Relaxed structures from a DFT study of interstitial O near the interface of SiO2 on the polar faces of 4H-SiC (model 3)

They can include metastable forms and reference structures, such as a clean host or a free molecule. Learned potentials proposed many of the starting structures, and made any amorphous part.

A periodic cell (C91H8O63Si119, charge -2), relaxed in r2SCAN:
281
Lattice="11.0972 0 0 -0.4268 11.089 0 -0.2774 0.1456 26.3739" pbc="T T T"
C 4.119 4.505 0.596
C 3.268 7.491 0.572
C 0.032 0.058 0.733
C 8.025 0.796 0.66
C 5.021 1.533 0.686
C 1.954 2.194 0.733
C 10.124 3.018 0.714
C 7.125 3.771 0.67
C 1.151 5.228 0.729
C 6.308 6.717 0.744
C 5.503 9.649 0.661
C 9.293 5.973 0.78
C 0.327 8.181 0.778
C 8.503 8.993 0.811
C 2.41 10.418 0.826
Si 3.708 2.76 1.221
Si 9.766 1.27 1.267
Si 6.731 2.029 1.308
Si 0.723 3.505 1.327
Si 8.845 4.247 1.315
Si 5.841 4.994 1.301
Si 2.863 5.747 1.261
Si 8.024 7.211 1.331
Si 5.006 7.945 1.293
Si 4.187 10.89 1.277
Si -0.107 6.461 1.36
Si 2.027 8.663 1.365
Si 10.224 9.454 1.399
Si 7.165 10.194 1.365
Si 1.619 0.555 1.607
C 3.722 2.766 3.148
C 9.728 1.281 3.188
C 6.727 2.026 3.188
C 0.747 3.502 3.217
C 8.855 4.241 3.202
C 5.858 4.984 3.184
C 2.884 5.735 3.168
C -0.097 6.464 3.238
C 8.016 7.22 3.214
C 5.011 7.945 3.188
C 2.042 8.668 3.246
C 7.165 10.167 3.232
C 4.168 10.892 3.184
C 10.178 9.431 3.269
C 1.615 0.549 3.394
Si 6.299 0.304 3.836
Si 8.439 2.515 3.827
Si 5.44 3.257 3.815
Si 2.461 4.005 3.817
Si 10.566 4.74 3.848
Si 7.578 5.476 3.83
Si 4.585 6.219 3.821
Si 6.725 8.436 3.842
Si 3.745 9.175 3.85
Si 3.351 1.052 3.877
Si 0.312 1.797 3.894
Si 1.612 6.948 3.861
Si 9.728 7.699 3.87
Si 0.774 9.889 3.933
Si 8.88 10.657 3.862
C 6.312 0.297 5.73
C 8.448 2.513 5.724
C 5.453 3.258 5.711
C 2.475 4 5.721
C 10.582 4.74 5.742
C 7.589 5.479 5.724
C 4.598 6.218 5.719
C 6.733 8.429 5.733
C 3.753 9.174 5.745
C 3.342 1.047 5.759
C 0.332 1.788 5.774
C 1.623 6.951 5.753
C 9.73 7.695 5.758
C 0.774 9.902 5.801
C 8.88 10.649 5.752
Si 6.734 2.026 6.347
Si 5.878 4.984 6.347
Si 1.625 0.553 6.396
Si 9.723 1.286 6.378
Si 3.754 2.775 6.368
Si 0.769 3.515 6.378
Si 8.872 4.244 6.353
Si 2.9 5.72 6.372
Si -0.085 6.466 6.383
Si 8.018 7.202 6.366
Si 5.026 7.937 6.368
Si 2.053 8.671 6.403
Si 10.156 9.415 6.401
Si 7.166 10.151 6.364
Si 4.183 10.896 6.379
C 6.73 2.022 8.228
C 8.879 4.249 8.231
C 5.873 4.986 8.232
C 8.021 7.205 8.249
C 7.164 10.145 8.247
C 1.618 0.553 8.283
C 9.725 1.281 8.251
C 3.745 2.774 8.251
C 0.771 3.515 8.262
C 2.895 5.723 8.262
C -0.08 6.475 8.27
C 5.021 7.933 8.256
C 2.048 8.674 8.29
C 10.158 9.42 8.284
C 4.174 10.893 8.259
Si 7.163 3.756 8.843
Si -0.095 0.057 8.921
Si 8.015 0.786 8.865
Si 5.016 1.538 8.878
Si 2.047 2.281 8.914
Si 10.156 3.006 8.873
Si 4.168 4.491 8.9
Si 1.192 5.239 8.911
Si 9.309 5.98 8.88
Si 6.316 6.708 8.879
Si 3.317 7.438 8.924
Si 0.34 8.196 8.938
Si 8.455 8.925 8.911
Si 5.455 9.658 8.885
Si 2.47 10.402 8.912
C 8.007 0.778 10.734
C 10.155 2.997 10.746
C 7.168 3.759 10.704
C -0.099 0.062 10.819
C 5.006 1.537 10.761
C 2.048 2.287 10.809
C 4.162 4.492 10.795
C 1.187 5.242 10.807
C 9.325 5.988 10.759
C 6.322 6.708 10.755
C 3.307 7.434 10.831
C 8.466 8.921 10.806
C 5.452 9.649 10.768
C 2.467 10.405 10.806
C 0.345 8.211 10.857
Si 6.73 2.033 11.314
Si 8.884 4.252 11.325
Si 1.615 0.56 11.429
Si 9.683 1.288 11.414
Si 0.745 3.513 11.408
Si 5.892 4.978 11.363
Si 8.032 7.179 11.425
Si 5.035 7.915 11.399
Si 7.166 10.146 11.387
Si 4.185 10.894 11.396
Si 3.761 2.779 11.475
Si 2.885 5.699 11.483
Si -0.081 6.477 11.459
Si 2.059 8.695 11.49
Si 10.155 9.443 11.503
C 6.732 2.016 13.12
C 8.918 4.262 13.134
C 5.886 4.975 13.181
C 1.62 0.58 13.313
C 9.645 1.285 13.315
C 0.721 3.517 13.286
C 8.046 7.154 13.309
C 5.037 7.886 13.272
C 7.151 10.121 13.261
C 4.201 10.886 13.28
C 3.778 2.775 13.418
C 2.873 5.677 13.442
C -0.054 6.493 13.374
C 2.092 8.718 13.433
C 10.169 9.462 13.471
Si 6.338 0.348 13.775
Si 0.253 1.79 13.818
Si 6.759 8.36 13.824
Si 3.368 1.031 13.904
Si 8.326 2.641 13.875
Si 10.523 4.76 13.868
Si 4.649 6.134 13.871
Si 5.652 3.291 14.002
Si 2.397 3.906 14.028
Si 7.578 5.309 13.958
Si 1.652 6.989 14.032
Si 9.716 7.687 13.993
Si 3.867 9.164 13.963
Si 8.794 10.667 13.981
Si 0.813 9.992 14.056
C 7.296 3.692 15.164
O 6.441 0.518 15.404
O 0.112 1.846 15.438
O 3.42 0.849 15.537
O 10.281 4.835 15.511
O 4.808 5.963 15.506
H 9.687 7.64 15.478
O 6.71 8.253 15.458
O 4.223 9.14 15.606
O 8.477 10.684 15.627
O 2.057 3.633 15.678
O 1.748 7.167 15.685
O 1.016 10.237 15.713
Si 7.125 11.088 16.45
Si 1.014 2.642 16.505
O 7.551 3.664 16.501
Si 5.559 8.744 16.481
Si 2.396 0.171 16.58
H 7.035 4.361 16.93
Si 10.499 4.857 17.099
Si 4.68 6.073 17.091
Si 1.831 6.739 17.237
O 1.703 1.444 17.34
O 6.322 9.928 17.287
O 7.922 1.14 17.514
O -0.004 3.405 17.512
O 3.158 5.885 17.548
O 5.209 7.547 17.523
O 0.572 5.845 17.558
O 2.713 10.533 17.814
O 5.494 4.896 17.856
O 9.312 5.476 18.033
O 1.788 7.862 18.409
Si 7.573 1.659 18.97
O 6.965 3.157 19.105
Si 5.67 4.105 19.262
Si 9.615 6.246 19.447
Si 2.56 10.523 19.419
O 10.481 7.637 19.454
O 6.512 0.657 19.707
O 4.39 3.197 19.656
Si 0.888 8.214 19.717
O 8.964 1.635 19.807
O 1.134 9.826 19.841
O 3.808 9.606 19.928
O 8.155 6.636 20.015
O 3.042 0.924 20.079
O 5.931 5.223 20.4
O 10.406 5.154 20.371
O 5.886 7.886 20.509
Si 3.805 2.171 20.78
Si 6.755 6.556 20.803
Si 4.762 8.928 21.041
O 1.352 7.62 21.166
Si 6.253 0.596 21.314
Si 9.019 1.7 21.411
O 5.006 1.553 21.678
O 2.875 3.019 21.787
Si 10.33 4.491 21.841
O 5.542 10.158 21.773
O 9.372 3.196 21.872
O 10.108 0.671 22.005
O 7.576 1.225 22.005
O 3.815 8.089 22.036
O 2.759 5.677 22.088
Si 2.456 7.26 22.297
O 7.096 6.415 22.383
O 0.661 4.128 22.475
Si 2.265 4.24 22.648
O 9.63 5.583 22.782
O 8.731 9.642 23.247
Si 8.242 6.014 23.442
Si 9.491 11.064 23.445
O 2.008 7.596 23.852
O -0.134 11.024 24.105
O 2.692 4.191 24.221
O 8.662 7.293 24.314
Si 8.047 8.755 24.421
O 9.017 0.841 24.456
O 7.751 4.92 24.491
O 6.441 8.627 24.504
O 5.268 4.133 24.594
O 7.136 2.439 24.654
O 4.068 6.407 24.735
O 3.955 9.115 24.663
O 5.95 11.111 24.653
Si 3.164 7.736 25.049
Si 3.912 4.827 25.114
Si 7.581 1 25.191
Si 6.745 3.881 25.2
Si 5.375 9.681 25.188
Si 0.816 0.396 25.559
O 1.349 1.973 25.681
O 8.525 9.46 25.781
O 1.742 10.555 25.769
H 4.752 1.66 25.961
H 9.88 3.187 25.989
H 0.819 5.369 26.004
H 6.05 6.859 26.024
H 9.056 6.13 26.067
H 0.048 8.339 26.054

A periodic cell (C91H8O63Si119, charge -1, net moment 1 μB), relaxed in r2SCAN:
281
Lattice="11.0972 0 0 -0.4268 11.089 0 -0.2774 0.1456 26.3739" pbc="T T T"
C 4.122 4.502 0.595
C 3.269 7.489 0.577
C 0.035 0.057 0.736
C 8.026 0.793 0.667
C 5.027 1.531 0.687
C 1.956 2.188 0.739
C 10.126 3.016 0.717
C 7.133 3.77 0.668
C 1.152 5.224 0.731
C 6.309 6.714 0.746
C 5.503 9.649 0.666
C 9.296 5.971 0.781
C 0.329 8.177 0.777
C 8.504 8.99 0.811
C 2.412 10.414 0.829
Si 3.714 2.757 1.224
Si 9.768 1.267 1.266
Si 6.734 2.033 1.303
Si 0.723 3.501 1.325
Si 8.847 4.246 1.313
Si 5.848 4.987 1.296
Si 2.863 5.743 1.256
Si 8.027 7.208 1.331
Si 5.008 7.945 1.29
Si 4.186 10.889 1.273
Si -0.107 6.46 1.356
Si 2.026 8.662 1.363
Si 10.226 9.45 1.396
Si 7.168 10.188 1.364
Si 1.622 0.548 1.608
C 9.729 1.279 3.188
C 6.726 2.025 3.189
C 3.722 2.764 3.152
C 0.746 3.501 3.216
C 8.854 4.239 3.205
C 5.858 4.984 3.183
C 2.884 5.732 3.166
C -0.097 6.461 3.237
C 8.015 7.219 3.216
C 5.009 7.943 3.186
C 2.039 8.668 3.248
C 7.163 10.166 3.232
C 4.169 10.891 3.186
C 10.176 9.428 3.27
C 1.614 0.546 3.396
Si 6.3 0.302 3.843
Si 8.439 2.512 3.831
Si 5.436 3.259 3.813
Si 2.458 4.003 3.82
Si 7.576 5.478 3.83
Si 4.583 6.218 3.824
Si 6.723 8.434 3.841
Si 3.345 1.051 3.875
Si 0.31 1.795 3.898
Si 10.565 4.738 3.853
Si 1.61 6.946 3.862
Si 9.726 7.697 3.869
Si 3.743 9.172 3.852
Si 0.767 9.888 3.934
Si 8.879 10.655 3.865
C 6.304 0.297 5.732
C 8.439 2.513 5.726
C 5.445 3.257 5.71
C 2.465 3.999 5.722
C 10.574 4.739 5.744
C 7.58 5.476 5.723
C 4.589 6.218 5.718
C 6.725 8.429 5.732
C 3.743 9.177 5.745
C 3.334 1.046 5.757
C 0.322 1.788 5.775
C 1.612 6.951 5.752
C 9.722 7.694 5.755
C 0.764 9.901 5.803
C 8.872 10.649 5.754
Si 5.869 4.984 6.347
Si 1.617 0.554 6.396
Si 9.715 1.286 6.383
Si 6.726 2.025 6.35
Si 3.746 2.773 6.366
Si 0.759 3.513 6.382
Si 8.865 4.244 6.356
Si 2.889 5.721 6.369
Si -0.095 6.464 6.385
Si 8.012 7.2 6.365
Si 5.017 7.938 6.365
Si 2.044 8.67 6.402
Si 10.146 9.413 6.402
Si 7.16 10.151 6.369
Si 4.176 10.898 6.381
C 6.726 2.022 8.228
C 3.741 2.769 8.245
C 8.873 4.246 8.232
C 5.868 4.984 8.23
C 8.021 7.202 8.243
C 5.014 7.936 8.247
C 1.618 0.553 8.28
C 9.721 1.28 8.255
C 0.764 3.511 8.265
C 2.885 5.724 8.253
C -0.09 6.471 8.272
C 2.041 8.674 8.285
C 10.151 9.413 8.283
C 7.163 10.143 8.251
C 4.172 10.897 8.259
Si 7.162 3.751 8.848
Si -0.093 0.049 8.911
Si 8.009 0.787 8.873
Si 5.018 1.541 8.888
Si 2.046 2.282 8.916
Si 10.147 3.008 8.883
Si 4.153 4.488 8.882
Si 1.183 5.236 8.909
Si 9.3 5.971 8.891
Si 6.312 6.716 8.861
Si 3.311 7.438 8.917
Si 0.335 8.193 8.94
Si 8.45 8.917 8.918
Si 5.452 9.66 8.884
Si 2.469 10.4 8.912
C 8.005 0.779 10.742
C 7.161 3.758 10.71
C 6.319 6.726 10.726
C 5.016 1.544 10.776
C 2.05 2.287 10.817
C 10.145 2.997 10.758
C 4.139 4.491 10.763
C 1.175 5.239 10.8
C 9.313 5.97 10.776
C 3.303 7.432 10.82
C 8.462 8.909 10.824
C 5.452 9.655 10.761
C 2.475 10.4 10.799
C -0.512 11.135 10.794
C 0.345 8.202 10.852
Si 5.866 4.998 11.288
Si 1.624 0.549 11.422
Si 9.704 1.266 11.392
Si 6.74 2.04 11.359
Si 0.739 3.514 11.415
Si 8.866 4.237 11.373
Si 8.023 7.162 11.435
Si 5.027 7.926 11.385
Si 7.161 10.146 11.394
Si 4.186 10.896 11.401
Si 3.765 2.785 11.475
Si 2.868 5.702 11.469
Si -0.088 6.473 11.46
Si 2.058 8.693 11.492
Si 10.163 9.434 11.504
C 5.826 5.027 13.078
C 9.697 1.238 13.244
C 6.763 2.043 13.192
C 8.869 4.228 13.215
C 5.028 7.903 13.249
C 1.642 0.575 13.292
C 0.707 3.518 13.291
C 8.022 7.119 13.345
C 7.147 10.125 13.261
C 4.208 10.896 13.277
C 3.797 2.797 13.443
C 2.85 5.685 13.418
C -0.071 6.482 13.362
C 2.09 8.717 13.43
C 10.173 9.448 13.461
Si 6.337 0.358 13.811
Si 0.272 1.769 13.804
Si 6.744 8.364 13.837
Si 3.377 1.034 13.91
Si 8.458 2.514 13.935
Si 5.646 3.373 13.921
Si 10.498 4.758 13.902
Si 7.481 5.292 13.899
Si 4.61 6.169 13.851
Si 2.386 3.921 14.039
Si 1.63 6.99 14.029
Si 9.714 7.68 14
Si 3.865 9.175 13.967
Si 8.806 10.659 13.977
Si 0.822 9.992 14.059
C 6.75 4.174 15.255
O 6.402 0.491 15.433
O 0.21 1.775 15.416
O 3.424 0.857 15.537
O 8.519 2.454 15.495
O 10.28 4.928 15.527
O 4.724 6.039 15.478
H 9.698 7.656 15.481
O 6.697 8.221 15.456
O 4.232 9.151 15.598
O 8.484 10.644 15.606
O 2.053 3.653 15.677
O 1.688 7.154 15.677
O 1.038 10.236 15.708
H 6.954 3.997 16.295
Si 7.164 11.137 16.441
Si 1.026 2.627 16.501
Si 5.572 8.765 16.49
Si 2.406 0.174 16.592
Si 10.502 4.85 17.113
Si 4.664 6.098 17.08
Si 1.804 6.747 17.238
O 6.363 9.937 17.264
O 1.734 1.456 17.358
O -0.014 3.386 17.477
O 3.141 5.92 17.535
O 5.207 7.566 17.521
O 7.967 1.07 17.602
O 0.576 5.824 17.602
O 5.436 4.909 17.837
O 2.722 10.528 17.818
O 9.303 5.453 18.04
O 1.759 7.891 18.387
Si 7.577 1.67 19
O 6.971 3.169 18.963
Si 5.682 4.107 19.208
Si 2.571 10.521 19.427
Si 9.613 6.233 19.451
O 10.481 7.623 19.462
O 4.434 3.175 19.663
Si 0.881 8.22 19.714
O 6.502 0.704 19.761
O 8.945 1.712 19.87
O 3.817 9.599 19.932
O 1.141 9.83 19.853
O 8.164 6.647 20.024
O 3.062 0.92 20.086
O 10.391 5.129 20.377
O 5.968 5.196 20.374
O 5.879 7.868 20.529
Si 3.825 2.17 20.785
Si 6.759 6.539 20.797
Si 4.768 8.927 21.051
O 1.357 7.614 21.159
Si 6.248 0.606 21.361
Si 9.002 1.734 21.467
O 4.99 1.548 21.732
O 2.878 3.029 21.773
O 5.548 10.155 21.79
Si 10.333 4.503 21.861
O 10.103 0.694 22.026
O 9.359 3.219 21.964
O 7.57 1.229 22.066
O 2.773 5.684 22.099
O 3.812 8.106 22.057
Si 2.457 7.265 22.292
O 7.099 6.389 22.384
O 0.67 4.138 22.487
Si 2.275 4.243 22.639
O 9.661 5.627 22.789
O 8.731 9.644 23.255
Si 8.255 6.013 23.436
Si 9.493 11.064 23.45
O 2.003 7.594 23.856
O -0.13 11.014 24.11
O 2.708 4.185 24.218
O 8.642 7.288 24.333
Si 8.042 8.754 24.42
O 9.032 0.832 24.485
O 7.791 4.904 24.49
O 6.436 8.63 24.511
O 5.289 4.152 24.6
O 7.137 2.433 24.665
O 4.074 6.413 24.748
O 3.946 9.121 24.68
O 5.949 11.114 24.665
Si 3.159 7.736 25.041
Si 3.92 4.83 25.103
Si 7.587 0.996 25.192
Si 6.764 3.886 25.191
Si 5.372 9.684 25.185
Si 0.82 0.394 25.556
O 1.36 1.968 25.691
O 8.525 9.456 25.786
O 1.745 10.551 25.777
H 4.758 1.66 25.962
H 9.881 3.185 25.992
H 0.822 5.363 26.006
H 6.05 6.858 26.025
H 9.054 6.128 26.067
H 0.052 8.334 26.053

A periodic cell (C91H8O63Si119, charge -1, net moment 1 μB), relaxed in r2SCAN:
281
Lattice="11.0972 0 0 -0.4268 11.089 0 -0.2774 0.1456 26.3739" pbc="T T T"
C 4.119 4.505 0.59
C 3.267 7.492 0.572
C 0.032 0.06 0.731
C 8.024 0.796 0.659
C 5.023 1.534 0.683
C 1.953 2.192 0.734
C 10.124 3.02 0.712
C 7.129 3.773 0.662
C 1.149 5.229 0.728
C 6.307 6.717 0.742
C 5.502 9.652 0.66
C 9.292 5.974 0.777
C 0.327 8.181 0.774
C 8.503 8.993 0.806
C 2.409 10.418 0.824
Si 3.71 2.761 1.22
Si 9.766 1.271 1.262
Si 6.731 2.036 1.298
Si 0.721 3.505 1.322
Si 8.844 4.25 1.309
Si 5.844 4.991 1.292
Si 2.861 5.747 1.253
Si 8.024 7.212 1.328
Si 5.006 7.948 1.287
Si 4.183 10.892 1.269
Si -0.109 6.463 1.354
Si 2.023 8.665 1.36
Si 10.223 9.454 1.393
Si 7.167 10.192 1.358
Si 1.619 0.553 1.604
C 3.718 2.768 3.147
C 9.725 1.282 3.184
C 6.723 2.029 3.184
C 0.743 3.504 3.213
C 8.85 4.243 3.2
C 5.855 4.987 3.179
C 2.881 5.736 3.163
C -0.101 6.465 3.235
C 8.012 7.223 3.212
C 5.006 7.947 3.182
C 2.036 8.671 3.244
C 7.16 10.17 3.227
C 4.165 10.894 3.182
C 10.173 9.432 3.267
C 1.611 0.55 3.392
Si 6.297 0.306 3.837
Si 8.435 2.515 3.826
Si 5.433 3.261 3.809
Si 2.455 4.007 3.816
Si 10.561 4.742 3.848
Si 7.573 5.481 3.826
Si 4.58 6.221 3.82
Si 6.72 8.438 3.837
Si 3.74 9.175 3.849
Si 3.343 1.054 3.873
Si 0.307 1.799 3.893
Si 1.607 6.949 3.859
Si 9.722 7.7 3.866
Si 0.766 9.891 3.93
Si 8.876 10.659 3.86
C 6.301 0.301 5.728
C 8.436 2.516 5.722
C 5.442 3.261 5.707
C 2.463 4.003 5.719
C 10.57 4.742 5.74
C 7.577 5.48 5.72
C 4.587 6.22 5.716
C 6.722 8.432 5.729
C 3.741 9.178 5.743
C 8.869 10.652 5.75
C 3.331 1.05 5.756
C 0.32 1.791 5.771
C 1.611 6.954 5.75
C 9.719 7.697 5.753
C 0.762 9.903 5.798
Si 6.723 2.028 6.346
Si 5.866 4.987 6.344
Si 1.614 0.555 6.391
Si 9.712 1.289 6.377
Si 3.743 2.777 6.364
Si 0.757 3.518 6.376
Si 8.861 4.247 6.352
Si 2.888 5.724 6.369
Si -0.097 6.467 6.381
Si 8.007 7.203 6.362
Si 5.015 7.94 6.365
Si 2.042 8.673 6.4
Si 10.145 9.417 6.397
Si 7.155 10.154 6.362
Si 4.173 10.9 6.377
C 6.721 2.026 8.226
C 3.736 2.776 8.245
C 8.867 4.252 8.23
C 5.863 4.988 8.227
C 8.013 7.207 8.243
C 5.011 7.937 8.25
C 7.156 10.148 8.244
C 1.61 0.555 8.277
C 9.716 1.284 8.251
C 0.76 3.518 8.259
C 2.885 5.726 8.256
C -0.091 6.476 8.268
C 2.038 8.677 8.286
C 10.149 9.421 8.279
C 4.166 10.898 8.257
Si 7.154 3.759 8.846
Si 10.995 0.057 8.912
Si 8.004 0.789 8.863
Si 5.009 1.543 8.88
Si 2.037 2.284 8.909
Si 10.145 3.012 8.873
Si 4.156 4.494 8.892
Si 1.182 5.242 8.907
Si 9.297 5.98 8.883
Si 6.306 6.713 8.87
Si 3.308 7.441 8.918
Si 0.33 8.198 8.935
Si 8.446 8.925 8.908
Si 5.447 9.661 8.881
Si 2.462 10.405 8.909
C 7.998 0.782 10.734
C 10.142 3.004 10.75
C 7.154 3.765 10.709
C 6.312 6.717 10.743
C -0.101 0.059 10.809
C 5.003 1.544 10.765
C 2.039 2.288 10.802
C 4.147 4.496 10.782
C 1.176 5.245 10.801
C 9.312 5.983 10.765
C 3.298 7.437 10.825
C 8.459 8.921 10.805
C 5.444 9.654 10.762
C 2.462 10.408 10.801
C 0.337 8.212 10.851
Si 6.727 2.042 11.329
Si 8.863 4.252 11.345
Si 5.872 4.992 11.343
Si 1.612 0.561 11.422
Si 9.686 1.282 11.389
Si 0.739 3.518 11.402
Si 8.019 7.178 11.425
Si 5.024 7.922 11.392
Si 7.157 10.146 11.382
Si 4.178 10.898 11.393
Si 3.75 2.785 11.469
Si 2.872 5.704 11.477
Si -0.092 6.479 11.454
Si 2.051 8.698 11.488
Si 10.15 9.44 11.498
C 6.752 2.031 13.154
C 8.883 4.241 13.177
C 5.851 5.002 13.153
C 1.621 0.582 13.305
C 9.67 1.259 13.288
C 0.708 3.522 13.28
C 8.027 7.143 13.311
C 5.024 7.896 13.263
C 7.142 10.124 13.253
C 4.198 10.894 13.273
C 3.774 2.785 13.407
C 2.856 5.685 13.437
C -0.071 6.49 13.363
C 2.083 8.722 13.427
C 10.163 9.456 13.465
Si 6.329 0.348 13.79
Si 0.268 1.789 13.813
Si 8.418 2.553 13.786
Si 6.745 8.361 13.821
Si 3.368 1.037 13.902
Si 10.51 4.764 13.886
Si 4.625 6.152 13.867
Si 5.635 3.32 13.967
Si 2.389 3.914 14.023
Si 7.533 5.305 13.952
Si 1.633 6.994 14.029
Si 9.701 7.681 13.991
Si 3.859 9.171 13.963
Si 8.789 10.651 13.977
Si 0.81 9.993 14.055
C 7.058 3.864 15.295
O 6.411 0.486 15.415
O 0.102 1.851 15.426
O 8.096 2.886 15.39
O 3.417 0.853 15.53
O 10.306 4.873 15.521
O 4.818 5.964 15.491
H 9.676 7.643 15.475
O 6.702 8.257 15.451
O 4.219 9.143 15.602
O 8.468 10.7 15.613
O 2.053 3.63 15.665
O 1.708 7.176 15.677
O 1.016 10.24 15.706
H 6.77 4.152 16.297
Si 1.009 2.64 16.5
Si 5.557 8.749 16.483
Si 7.12 11.092 16.453
Si 2.398 0.17 16.58
Si 10.519 4.868 17.11
Si 4.681 6.075 17.083
Si 1.826 6.758 17.233
O 1.697 1.442 17.33
O 6.331 9.923 17.291
O 7.924 1.134 17.518
O -0.002 3.407 17.506
O 3.151 5.9 17.511
O 5.205 7.551 17.515
O 0.584 5.85 17.586
O 5.464 4.898 17.846
O 2.719 10.536 17.81
O 9.312 5.471 18.024
O 1.793 7.884 18.398
Si 7.582 1.663 18.97
O 7.001 3.171 18.989
Si 5.702 4.101 19.224
Si 9.619 6.25 19.438
O 10.49 7.64 19.442
Si 2.572 10.527 19.419
O 6.509 0.687 19.718
O 4.448 3.171 19.656
Si 0.892 8.223 19.711
O 8.967 1.647 19.814
O 1.144 9.834 19.843
O 3.821 9.609 19.921
O 8.168 6.655 20.011
O 3.058 0.928 20.073
O 5.981 5.194 20.384
O 10.407 5.153 20.36
O 5.875 7.863 20.506
Si 3.831 2.169 20.778
Si 6.767 6.545 20.793
Si 4.771 8.925 21.036
O 1.355 7.62 21.158
Si 6.261 0.596 21.325
Si 9.024 1.709 21.417
O 5.004 1.534 21.704
O 2.896 3.033 21.769
Si 10.341 4.498 21.832
O 5.569 10.148 21.763
O 9.38 3.203 21.881
O 10.114 0.678 22.007
O 7.584 1.229 22.015
O 3.813 8.11 22.043
O 2.775 5.688 22.089
Si 2.459 7.269 22.289
O 7.106 6.408 22.377
O 0.676 4.134 22.461
Si 2.279 4.246 22.631
O 9.65 5.596 22.776
O 8.731 9.645 23.247
Si 8.256 6.012 23.431
Si 9.494 11.065 23.441
O 2.006 7.599 23.849
O -0.132 11.021 24.104
O 2.702 4.19 24.21
O 8.659 7.29 24.317
Si 8.048 8.752 24.415
O 9.026 0.841 24.463
O 7.777 4.91 24.483
O 6.442 8.626 24.508
O 5.281 4.15 24.592
O 7.132 2.436 24.654
O 4.071 6.414 24.741
O 3.952 9.12 24.67
O 5.954 11.111 24.653
Si 3.16 7.739 25.039
Si 3.916 4.832 25.101
Si 7.585 0.999 25.184
Si 6.757 3.886 25.186
Si 5.376 9.682 25.181
Si 0.817 0.397 25.553
O 1.356 1.973 25.685
O 8.528 9.457 25.779
O 1.742 10.555 25.771
H 4.753 1.662 25.958
H 9.88 3.189 25.988
H 0.819 5.369 26.002
H 6.047 6.86 26.021
H 9.053 6.133 26.063
H 0.049 8.338 26.05
